DFT results

PtBi2/6H-SiC(000-1) interface / r²SCAN with HSE06 band edges (remark: this method failed its lab check) / Ec − EF at the interface: 1.38 eV / EF − Ev at the interface: 1.53 eV
CsCl-type VTc(111)/monoclinic LuNbO4(010) contact / r²SCAN+rVV10 with HSE06 band edges (remark: this method failed a lab check: a barrier's change between two metals on one substrate) / Ec − EF at the interface: 0.74 eV / EF − Ev at the interface: 4.47 eV
cubic Ba3SnO(100)/tetragonal CaMoO4(001) contact / r²SCAN+rVV10 with HSE06 band edges (remark: this method failed a lab check: a barrier's change between two metals on one substrate) / Ec − EF at the interface: 0.37 eV / EF − Ev at the interface: 4.45 eV
H-phase Ti2AlN(0001)/cuprite Cu2O(111) contact / r²SCAN+rVV10 with HSE06 band edges (remark: this method failed a lab check: a barrier's change between two metals on one substrate) / Ec − EF at the interface: 0.68 eV / EF − Ev at the interface: 1.27 eV
Ca5Si3/Si(100) interface, with P segregated at the interface / r²SCAN with HSE06 band edges (remark: this method failed its lab check) / Ec − EF at the interface: 0.90 eV / EF − Ev at the interface: 0.22 eV
Ru/InP(110) interface / r²SCAN with HSE06 band edges (remark: this method failed a lab check: a barrier's change between two contacts on one III–V crystal; this method failed a lab check: a barrier's change between two nitrides or other such compounds on Si or Ge) / Ec − EF at the interface: 0.06 eV / EF − Ev at the interface: 1.28 eV; vs measured: Ru on InP: Schottky barrier for holes = 0.85 eV ((100) face, p-type, in hydrogen atmosphere)
tetragonal Pt2Si(100)/cubic GeTe(100) contact / r²SCAN+rVV10 with HSE06 band edges (remark: this method failed a lab check: a barrier's change between two metals on one substrate) / Ec − EF at the interface: 0.47 eV / EF − Ev at the interface: -0.19 eV
YSi/AlGaN2(10-10) interface / r²SCAN with HSE06 band edges (remark: this method failed its lab check) / Ec − EF at the interface: 1.62 eV / EF − Ev at the interface: 2.57 eV
film of SixZr1−xO2 (x = 0.6) on Ge / r²SCAN with hybrid band edges (remark: a learned potential made the glass; this method failed its lab check) / CBO (Si0.6Zr0.4O2 − Ge): 3.437 eV / VBO (Ge − Si0.6Zr0.4O2): 3.695 eV
film of Al0.5Si0.5O1.07N0.46 on 4H-SiC / r²SCAN with hybrid band edges (remark: a learned potential made the glass; this method failed a lab check: barrier for electrons) / CBO (Al0.5Si0.5O1.07N0.46 − 4H-SiC): 1.507 eV
body-centered cubic Nb(110)/tetragonal BaTe3(100) contact / r²SCAN+rVV10 with HSE06 band edges (remark: this method failed a lab check: a barrier's change between two metals on one substrate) / Ec − EF at the interface: 1.06 eV / EF − Ev at the interface: 0.32 eV
P4/mmm TiAl(110) on Pnnm RuP2(101) / r²SCAN+rVV10 with HSE06 band edges (remark: this method failed a lab check: a barrier's change between two metals on one substrate) / Ec − EF at the interface: 0.27 eV / EF − Ev at the interface: 0.78 eV
Na/ZnO(000-1) interface / r²SCAN with HSE06 band edges (remark: this method failed its lab check) / Ec − EF at the interface: 0.16 eV / EF − Ev at the interface: 2.34 eV
film of Ca0.6Y0.4O1.2 on GaN / r²SCAN with hybrid band edges (remark: a learned potential made the glass; this method failed a lab check: barrier for electrons) / CBO (Ca0.6Y0.4O1.2 − GaN): 1.012 eV
Rh2Sn/ZnO(10-10) interface / r²SCAN with HSE06 band edges (remark: this method failed its lab check) / Ec − EF at the interface: 0.21 eV / EF − Ev at the interface: 2.29 eV
film of SixTi1−xO2 (x = 0.6) on Ge / r²SCAN with hybrid band edges (remark: a learned potential made the glass; this method failed its lab check) / CBO (Si0.6Ti0.4O2 − Ge): 2.337 eV / VBO (Ge − Si0.6Ti0.4O2): 4.111 eV